Computed values

crystal, space group, case, theory, remark, result
O vacancy near the interface of Hf0.5Zr0.5O2/SiO2 on Si(001), -, "2.7 Å into the amorphous Hf0.5Zr0.5O2 from interface 2, the first interface of SiO2 with Hf0.5Zr0.5O2, at a site bonded to 1 Hf + 2 Zr", hybrid DFT (HSE06), one site in one model, total spin moment in charge state +2 0.00 μB; minimum Zr-Hf distance across the vacancy (q = +2) 3.19 Å
"hydroxylated anatase TiO2(001), with 4.7 terminal OH per nm²", -, "reaction O-H* + Ti(OEt)4 → O-Ti(OEt)3* + EtOH (first ligand exchange), 1.28 nm² cell", RPBE//r2SCAN+rVV10, not checked against measurements, "E_ads of the unreacted molecule (negative = bound) 0.92 eV; best-site reaction energy including product desorption, from separated reactants to separated products (best of the sites found) 0.27 eV"
gaseous IrHClI(CO)3, -, -, ωB97X-D3(BJ), -, dipole moment μ 4.92 D
bare Cu2O(111), -, "Cl atom (bonded to Cu of the surface) of reacted SiH2Cl2 (split into ClH2Si (on Cu and O) and Cl (on Cu)), coverage 0.81 per nm²", r2SCAN ΔSCF on r2SCAN+rVV10 geometries, "not checked against measurements; another termination may be more stable; the surface is metastable, as it has a lower form; includes a rearrangement of the slab; other products may be lower", "Cl 2p3/2 binding energy shift relative to Cl bonded to Si in gas-phase SiH2Cl2 -3.10 eV; initial-state contribution to the Cl 2p3/2 core-level shift relative to Cl bonded to Si in gas-phase SiH2Cl2 -0.67 eV; Cl 2p3/2 BE shift due to final-state effects, referenced to Cl bound to Si in SiH2Cl2 vapor -2.43 eV"
short-circuited W(110)/ZrO2(001)/W(110) capacitor with a polar Pca2_1 film, -, "8 cation planes thick, bcc W strained to fit the film, abrupt single-domain model, polarization counted from cubic fluorite, with 1/2 O removed for each outermost cation at its top interface, polarized toward the top interface", HSE06 band edges on the r2SCAN+rVV10 line-up, this method missed its lab check, n-type Schottky barrier with polarisation pointing away from the interface 1.94 eV; conduction-band offset from the electrode Fermi level (P toward the interface) 1.75 eV; p-type Schottky barrier with polarisation pointing away from the interface 3.62 eV; hole Schottky barrier height with polarization pointing toward the interface 3.81 eV
zinc-blende SiGe, -, "Ag_{Si}, an ordered alloy, charge 0, spin 1/2, about Cs symmetry, nucleus: Si with 4 Ge at 2.37 to 2.41 Å, 2.37 Å from the atom with the most spin, mean of 2 alike", PBEsol on HSE06 geometries, "not the lowest state that a search found; not HSE06's ground state; may be spin-contaminated; sensitive to the k-mesh; rough, as it's sensitive to the k-mesh; the isotropic part lacks core polarization", Fermi-contact hyperfine coupling a for silicon-29 -7.52 MHz; b(²⁹Si) (A∥ = a + 2b) -3.71 MHz
wurtzite AlN, P63mc, "S on N's site, net spin 0 μB at charge +1 and 1 μB at charge 0", HISS, from an extrapolated curve; such values missed their lab check, "structural relaxation energy of the q = 0 state from the atomic positions of the q = +1 state 1.31 eV; Huang–Rhys factor in charge state 0, starting from the geometry of charge state +1 21"
HfZrO4, "Pc, monoclinic", "Sr_{Hf}-Vac_{O}, polar orthorhombic phase, Hf and Zr in alternate (001) planes, charge -1, spin 1/2, on the O site with 2 Hf and 1 Zr at a mean 2.11 Å, about C1 symmetry, nucleus: Zr with 6 O at 2.03 to 2.24 Å, with the most spin", r2SCAN on HSE06 geometries, the isotropic part lacks core polarization; in a test radical the isotropic part was over 25% off the all-electron value, ⁹¹Zr dipolar hyperfine term T (A∥ = a_iso + 2T) -14.0 MHz
Cr adatom on Fe(100), -, -, RPBE, functionals disagree on its spin, "minimum adatom–Fe distance at the TS of the lowest-barrier hop 2.21 Å; adatom height at the transition state of the easiest hop, relative to the clean surface's outermost atom 1.16 Å; Bader charge at the saddle point for the most favorable hop 0.31 e; abs(μ_spin) on the adatom (Hirshfeld, easiest-hop saddle) 3.45 μB"
"clean Si(001)-2×1, with its top two layers of Ge", -, "band of the As-H stretch of AsH2 bonded to Ge (2 modes per cell) at the reacting site after the step AsH3(g) → AsH2* + H* (at the two atoms of one dimer (bare Ge and bare Ge)), supercell cross-section 2.4 nm²", r2SCAN+rVV10, the product may have lower forms, lowest harmonic normal-mode frequency within the band 2118 cm-1; harmonic vibrational frequency of the band's highest mode 2146 cm-1
Ru_2 supported on non-terminated Ge(100) with a p(2×2) buckled-dimer structure, -, "lowest-energy structure found, surface reactions included", r2SCAN+rVV10, "this method missed its lab check; an atom lies within the surface; the lowest form lies wholly beneath the top layer; it reacts with the surface, and a lower structure may well be missing", "energy released per atom when isolated adatoms aggregate into the cluster (positive if exothermic) -0.69 eV; formation energy per metal atom (reference: bulk metal) 1.01 eV; cohesive energy per atom of the adsorbed cluster, including its bonding to the surface, vs. free atoms (positive = bound) 5.66 eV"
fluorinated bixbyite Y2O3(111) at a bridging F coverage of 3.1 nm⁻², -, "C atom (in C2H5S; bonded to 2 H, C and S) of reacted EtSH (split into C2H5S (on Y) and H (on O)), coverage 0.52 × 10¹⁴ cm⁻²", HSE06 ΔSCF on r2SCAN+rVV10 geometries, "its lab check passed, but had no case like this; other products may be lower", "C 1s binding energy (referenced to the vacuum level of the adsorbate-free surface, calibrated to one measured line) 290.03 eV"
near-interfacial C-on-O defect (H added) in Al2O3 (amorphous) on In2O3(001) (bixbyite), -, located in bixbyite-type In2O3 at a distance of 2.5 Å from interface 1, hybrid DFT (HSE06), one site in one model; the defect moves or rebonds away from this site; an unsure charge correction; the passivant doesn't stay bonded at the defect; includes a wider rearrangement of the stack; its depth differs with its charge; not checked against measurements, binding energy (positive if bound) relative to interstitial H 7.3 Å into the bixbyite In2O3 (Fermi level at the VBM of bixbyite In2O3) 0.97 eV; binding energy (positive if bound) relative to interstitial H 7.3 Å into the bixbyite In2O3 (Fermi level at mid-gap of bixbyite In2O3) 0.97 eV
hexagonal SiC, "P63mc, hexagonal", "hexagonal wurtzite, tensile loading parallel to [2-1-10], cell otherwise free to deform", DFT (r2SCAN), on a coarse k-mesh that may miss the band edges, band gap at the r2SCAN maximum stress 0.00 eV
Zn_Al near the a-Al2O3/a-InGa3Zn2O8 interface, -, "0.2 Å into the amorphous Al2O3 from interface 2, at a site bonded to 4 O, Fermi level at the VBM of amorphous InGa3Zn2O8, against hcp Zn and fcc Al", DFT (r2SCAN), one site in one model; not checked against measurements, E^f (q = +1) 5.21 eV; E^f (q = 0) 5.56 eV; E^f (q = -1) 6.20 eV
hydroxylated (0001) slab of hexagonal La2O3 (OH coverage: 10.0 nm⁻²), -, "Cl atom (bonded to Mo, and to La of the surface; accepting 2 H bonds from O) of intact adsorbed MoO2Cl2, coverage 0.83 × 10¹⁴ cm⁻²", r2SCAN ΔSCF on r2SCAN+rVV10 geometries, "its lab check passed, but had no case like this; one of several forms of this termination; the surface is metastable, as it has a lower form; partly dissociated, with a bond stretched by over 18%; a bond of the surface opens; a little less sure, as it converged slowly", "Cl 2p3/2 binding energy (referenced to the vacuum level of the adsorbate-free surface, calibrated to one measured line) 201.88 eV"
Mo(110)/a-Al2O3/Mo(110), -, model's only Al atom bonded to two Mo and two O in the amorphous Al2O3 in a stack, PBEsol on r2SCAN geometries, "atoms' shifts narrowly missed their lab check; one small model of the interface; the stack has a lower, rebuilt form; the shift's zero is unsure by a few tenths of an eV; the frozen core made Al's shifts 12% off in test molecules", initial-state Al 2p binding-energy shift (relative to the mean line 3 to 5.5 Å from the metal in the amorphous Al2O3) -0.28 eV
Mo(PF3)6* → Mo(PF3)5* + PF3* on Mo(110) precovered with 4.6 N atoms/nm², -, cell cross-section 1.75 nm^2, harmonic transition-state theory on r2SCAN+rVV10//rev-vdW-DF2, "the same calculation in rev-vdW-DF2 missed its lab check on clean surfaces' barriers; the layer rearranges into a higher form than its reference, and a lower one may exist; an adsorbed state may be short-lived; the search may have missed a lower arrangement of the layer; only an estimate, as no saddle converged", "log10 of the site-normalized backward rate constant in s⁻¹ at unit coverages, 300 °C -27.6"
self-trapped holes (a peroxide at charge +2) in amorphous In-Ga-Zn oxide (In:Ga:Zn = 2:3:1), -, "charge +2, as a peroxide ion, with O bonded to Ga at 1.93 Å, Zn at 2.08 Å, Ga at 2.31 Å, and O bonded to Ga at 1.90 Å, Zn at 2.11 Å, In at 2.54 Å", DFT (r2SCAN), a learned potential made the glass; the holes would rather be in the valence band, O–O bond length 1.494 Å; largest harmonic vibrational wavenumber with only the defect atoms free to move 862 cm-1; average Bader effective charge of the O in question -0.71 e
gas-phase reaction WOCl4 + PH3 → WO(PH2)Cl3 + HCl, -, -, transition-state theory with Eckart tunneling on CCSD(T)//ωB97X-D3(BJ), "the same calculation in ωB97M-V missed its lab check on rates; its basis overbinds saddles with such heavy atoms, so the barrier is probably too low", common logarithm of the high-pressure limiting rate coefficient in cm³ molecule⁻¹ s⁻¹ at 100 °C -23.7; common logarithm of the high-pressure limiting rate coefficient in cm³ molecule⁻¹ s⁻¹ at 200 °C -21.5; common logarithm of the high-pressure limiting rate coefficient in cm³ molecule⁻¹ s⁻¹ at 300 °C -20.1; common logarithm of the high-pressure limiting rate coefficient in cm³ molecule⁻¹ s⁻¹ at 400 °C -19.0
"ZnO(10-10) (wurtzite, clean surface)", -, "surface Zn atom (bonded to 3 O, and to S of the adsorbate; 0.2 Å above the adsorbate-free surface's top heavy atom) beside reacted EtSH (split into C2H5S (on Zn) and H (on O)), coverage 0.75 × 10¹⁴ cm⁻²", r2SCAN ΔSCF on r2SCAN+rVV10 geometries, "its lab check passed, but had no case like this; its calibration, in a metal, may not carry over; other products may be lower", "Zn 2p3/2 binding energy (referenced to the vacuum level of the adsorbate-free surface, calibrated to one measured line) 1026.00 eV"
c-BN, -, "Cr_{i}, neutral charge state", PBEsol (partly with r2SCAN force constants) + T-matrix, "not checked against measurements; from a small supercell, whose images affect the defect strongly; rough, as a distortion around the defect is nearly unstable", lowest phonon scattering resonance frequency (sharp or broad) from phase-shift analysis 3.3 THz
near-interface V_Ga for Si3N4 on polar-face Al0.25Ga0.75N, -, "depth 5.8 Å into Al0.25Ga0.75N from interface 1 (metal-face Al0.25Ga0.75N(0001)/Si3N4 interface), bonded to 4 N", hybrid DFT (HSE06), one site in one model; shallow levels aren't counted; the defect moves or rebonds away from this site, preferred charge state in the p-type limit (Fermi level at the Al0.25Ga0.75N VBM) 4 e; stable charge state at the CBM of Al0.25Ga0.75N -3 e
a 4-atom Cu cluster on bare IrO2(110), -, unreacted with the surface, r2SCAN+rVV10, this method missed its lab check; may include a change of the surface itself; the thin slab distorts, relative energy of the upright or heaped isomer with respect to the flat-lying isomer 1.33 eV
α-cristobalite SiO2(101) with 4.9 NH2 per nm², -, "gain peak (mostly the free N-H stretch of weakly hydrogen-bonded NH2 bonded to Hf and Si) in the infrared difference spectrum (after less before, reacting groups only, field normal to the surface, 20 cm-1 line width) of the step N-H* + HfCl4 → N-HfCl3* + HCl, 1.6 nm² cell", r2SCAN+rVV10, not checked against measurements; one of several forms of this termination; the product may have lower forms, "integrated absorption intensity A gained per cell, as for one IR line of equal height 10 km/mol"
aqueous Si-N acid hydrolysis of Si(NH2)3-NH2 (SiN cluster model) with H3O⁺, -, "6 additional explicit water molecules, 1 M etchant, associative mechanism", LC-ωPBE-D3(BJ)/SMD//B3LYP-D4, this method missed its lab check, Gibbs free energy of the product complex relative to the separated reactants at 25 °C -157.0 kJ/mol
"AlAs:Te (F-43m, N_Te = 6.8×10²⁰ cm⁻³, 3.12% of As sites)", -, "neutral dopants in a periodic supercell, undoped r2SCAN lattice parameters, without SOC", TASK on r2SCAN geometries, the same calculation in HSE06 missed its lab check, "Fermi energy measured from the top of the valence band 2.740 eV; m*_e,opt 0.379 m_e; plasma energy E_p without background dielectric screening 1.58 eV"
amorphous phase of In-Ga-Zn-O with 5:1:6 cation stoichiometry, -, "O atom (bonded to 1 In and 3 Zn; 3.18 Å from the defect) at an O vacancy with one H 2.5 Å away (charge -1; as H on metal; the missing O was bonded to 3 In; the metals nearest to the vacant site are In at 1.9 Å, In at 2.2 Å, In at 2.4 Å, In at 2.5 Å and Ga at 3.6 Å)", DFT (r2SCAN), "not checked against measurements; a learned potential made the glass; it may ionize in a larger cell; metals trap two of the electrons, and in HSE06 such forms are almost never as stable as charge +1; includes a lasting rearrangement of the glass; without the cell's charged background, about 0.2 eV higher per unit of positive charge; with the core hole its sign may differ", initial-state ΔBE(O 1s) vs. the O mean in the defect-free film 0.14 eV; initial-state O 1s core-level binding energy shift relative to the same atom in the defect-free structure 0.17 eV
"Mo/Al(111) (single adatom, 3% biaxial compression)", -, -, transition-state theory on PBEsol, "not checked against measurements; the adatom is metastable, as it's lower once it enters or rearranges the surface; functionals disagree on its spin; the prefactor is assumed, and may be tenfold off", rate constant k_ex(25 °C) per path for exchange with a surface atom 0.0027 s⁻¹; rate constant k_ex(100 °C) per path for exchange with a surface atom 4.1 s⁻¹; rate constant k_ex(250 °C) per path for exchange with a surface atom 19000 s⁻¹; rate constant k_ex(400 °C) per path for exchange with a surface atom 2.2e+06 s⁻¹
clean silver (111) surface, -, "ordered monolayer of the phosphonic acid C10H6F17O3P (R-PO(OH)2 → RPO3* + H2, R = 1H,1H,2H,2H-perfluorodecyl), 2.78 molecules per square nanometre, with 1 in the computational cell", optB88-vdW on rev-vdW-DF2 geometries, not checked against measurements, "ΔE_rxn per molecule (vs uncoated surface + gas, negative if favourable) -1.16 eV"
beta-Ga2O3 (010) (clean surface), -, "surface Ga atom (bonded to 3 O, and to C of the adsorbate; 0.1 Å above the adsorbate-free surface's top heavy atom) beside intact adsorbed acetylacetone (enol), coverage 0.73 × 10¹⁴ cm⁻²", r2SCAN on r2SCAN+rVV10 geometries, "the surface is metastable, as it has a lower form; at best metastable, as a reacted form is lower; a bond of the surface opens", Q_Bader of Ga (ground state) 1.73 e; Bader charge of Ga with the core hole (hole charge included) 2.04 e
monoclinic HfO2, "P21/c, monoclinic", "N_{O}-Ta_{Hf}, 3-fold Hf-coordinated O site, mean distance 2.08 Å, total magnetic moment 0 μB for q = +2 and 1 μB for q = +1", hybrid DFT (HSE06), "one charge is never the lowest (negative U); a lower electronic state was found; the carrier changes its orbital on the way; one vibration describes it poorly; the host also self-traps holes; such barriers missed their lab check, and real ones can be far lower", "height of the crossing point above the initial-state minimum in the configuration coordinate diagram, hole capture at q = +1 0.36 eV; nonradiative hole capture barrier in the Marcus approximation, charge state +1 before capture 0.18 eV"